BaAs₂B₂O₇ (R32, no. 155)
functional: r2SCAN
total (electronic + ionic) dielectric constant: 10.5

Ba2SrH3O3Br3 (R3), +1% uniaxial strain along [11-20]
functional: PBEsol
total (electronic + ionic) dielectric constant: 10.0

PtRbO₆Cl (P312, no. 149), +0.5% uniaxial strain parallel to [0001]
functional: PBEsol
total (electronic + ionic) dielectric constant: 9.2

AgH₃NI (P2₁/m, no. 11)
functional: PBEsol
total (electronic + ionic) dielectric constant: 6.8

YInO2S (P4mm)
functional: PBEsol
total (electronic + ionic) dielectric constant: 12.8

ZnCdMg₂O₄ (Cm, no. 8), under biaxial strain of +1% in the (001) plane, other dimensions fixed
functional: r2SCAN
total (electronic + ionic) dielectric constant: 7.8

antifluorite Mg₂C, (110) in-plane biaxial strain of +0.75%
functional: r2SCAN
total (electronic + ionic) dielectric constant: 15.5

Na₃H₂F (P3̄m1, no. 164)
functional: PBEsol
total (electronic + ionic) dielectric constant: 7.8

Zn4SSe2Te (I-42m), -3% uniaxial strain along [001], other dimensions held
functional: PBEsol
total (electronic + ionic) dielectric constant: 10.2

Cd₄BeSSe₄ (R3m, no. 160)
functional: PBEsol
remark: doubtful
total (electronic + ionic) dielectric constant: 10.9

Sn₃Cd₂O₈ (C2/m, no. 12), P = 6 GPa
functional: r2SCAN
total (electronic + ionic) dielectric constant: 9.4

InCl (Cmcm, no. 63)
functional: PBEsol
remark: doubtful
total (electronic + ionic) dielectric constant: 47.3

SrRbCO₃F (P6̄m2, no. 187), under biaxial strain of +2% in the (101̄0) plane, other dimensions fixed
functional: r2SCAN
total (electronic + ionic) dielectric constant: 7.4

GaKO₂ (P6₃/mmc, no. 194)
functional: r²SCAN+D3(BJ)-ATM
total (electronic + ionic) dielectric constant: 10.8

BiMgS₂I (C2/m, no. 12)
functional: r2SCAN
remark: doubtful: differences from other cells or methods may come from unequal k-meshes, smearings or other settings
total (electronic + ionic) dielectric constant: 25.2

Al₄InSbAs₄ (Imm2, no. 44), P = 6 GPa
functional: r²SCAN+D4
remark: doubtful
total (electronic + ionic) dielectric constant: 10.9